PBEsol gives CrHf₂N in Immm (in the Hf₂TiN lattice) a density of states within about 0.2 eV of the Fermi level of 0.754 states/eV per atom, a mean Fermi velocity of 2.532 10⁵ m/s, a spin polarisation near the Fermi level of 27.96 % and a largest spin moment on one atom of 1.777 μB.

HSE06 predicts that ordered Mg₀.₅Zn₀.₅Se in R3̄m (remark: doubtful) has a hole mass (harmonic mean over directions) of 0.522 m_e.

GW (G₀W₀@PBEsol) gives FeZn in Pm-3m a density of states within about 0.2 eV of the Fermi level of 0.999 states/eV per atom and a spin polarisation near the Fermi level of -53.95 %.

HSE06 predicts that CrY₂N in R3̄m has a net moment of 0.81 μB per atom.

LDA gives MoPt in Pmma an energy of formation of -0.38 eV per atom.

PBEsol gives Be2SnPbSb4 in I-4 an energy of formation of 0.09 eV per atom.

LDA predicts that Mo₂N in R3̄m (at 4 GPa) has a density of states within about 0.2 eV of the Fermi level of 0.550 states/eV per atom and a mean Fermi velocity of 4.286 10⁵ m/s.

LDA gives CsAgC2 in P4/mmm a volume of 27.7 Å³ per atom.

r2SCAN predicts that Ag₄S₃O₃ in P1 (+2% biaxial strain parallel to (100)) has a theoretical band gap of 0.20 eV.

rSCAN predicts that NiIr₂Si₆ in P3̄m1 has a density of states within about 0.2 eV of the Fermi level of 0.223 states/eV per atom.

PBEsol predicts that rock-salt ZrN (+2.25% shear deformation between [001] and [110]) has a density of states within about 0.2 eV of the Fermi level of 0.324 states/eV per atom, a mean Fermi velocity of 10.24 10⁵ m/s, an energy relative to the unstrained cell of 1.902 meV/atom and a shear stress of 2.471 GPa.

HSE06 gives NiZn₂ScB in P4/mmm a lowest optical phonon at the zone centre (negative if imaginary) of -133.6 cm⁻¹.